According to HSE, the orthorhombic CaZrO3(001) surface (thickness t = 11.1 Å) has a calculated band-gap energy of 5.44 eV. At the HSE level, Zr13Re2Te12 in #79 (middle dopant–dopant configuration) (remark: doubtful: it includes the strain energy of another functional's geometry) shows a pair binding energy (negative = bound) of -0.248 eV. At the HSE level, the neutral Vac_Cd defect (site 2 of 5) in Cd5Hg2Se7 in #1 (28-atom supercell, referenced to the pure elements) (remark: doubtful: it includes the strain energy of another functional's geometry) shows an E_form of 4.25 eV. At the GGA-PBEsol level, the ZrTaRu(100) surface in #107 (thickness t = 11.1 Å) shows an electron work function of 4.01 eV.